SiH2(NEt2)2 adsorbed on amorphous Al2O3 with 7.2 OH per nm² (coverage 0.45 per nm², intact) was studied in r2SCAN+rVV10 (remark: one small patch, and a learned potential made the glass; the surface is metastable, as it has a lower form), where its shortest bond from adsorbate N to surface Al equals 2.10 Å, its largest change in Si-N bond length on adsorption equals 0.112 Å, its largest change in C-N bond length on adsorption equals 0.056 Å and its largest change in Si-H bond length on adsorption equals -0.023 Å. CH3NH/Al3Ta(110) (Al-terminated) was studied in rev-vdW-DF2, where its shortest bond from adsorbate N to surface Al equals 2.00 Å, its C-H bond length within the adsorbate equals 1.10 Å, its C-N bond length within the adsorbate equals 1.48 Å and its N-H bond length within the adsorbate equals 1.03 Å. Within vdW-DF2, EtNH2 adsorbed on bare NiAl(110) (associative (non-dissociative) adsorption at 1.08 nm⁻²) is found to have a shortest bond from adsorbate N to surface Al of 2.14 Å.